## gaseous GaS, name: gallium monosulfide
binary-encounter-Bethe (BEB) theory on Hartree-Fock orbitals with an ωB97M-V threshold results
remark: not checked against measurements
electron-impact total ionization cross section (TICS) at 10 eV: 0.199 Å²
electron-impact total ionization cross section (TICS) at 12 eV: 1.15 Å²
electron-impact total ionization cross section (TICS) at 15 eV: 2.62 Å²
electron-impact total ionization cross section (TICS) at 20 eV: 4.48 Å²
electron-impact total ionization cross section (TICS) at 30 eV: 6.40 Å²
electron-impact total ionization cross section (TICS) at 50 eV: 7.50 Å²